DFT results

Sr3Sn2O7 [I4/mmm]
functional: r2SCAN meta-GGA
single-crystal elastic constant C11: 268 GPa
single-crystal elastic constant C12: 63.9 GPa
single-crystal elastic constant C13: 83.3 GPa
single-crystal elastic constant C33: 263 GPa
single-crystal elastic constant C44: 74.1 GPa
single-crystal elastic constant C66: 75.2 GPa